PtGe4 (space group No. 125), (001) facet, 9.7 Å film by rev-vdW-DF2 -> work function φ 4.74 eV